Simulation summary

DFT-r2SCAN gives O diffusing interstitially in diniobium nitride (space group #162) (highest-energy transition state of (001) in-plane migration, O neighboring 4 Nb) a vibrational quantum of O for the lower of two modes orthogonal to the reaction coordinate (rigid host) of 34 meV and a vibrational quantum of O for the higher of two modes orthogonal to the reaction coordinate (rigid host) of 87 meV.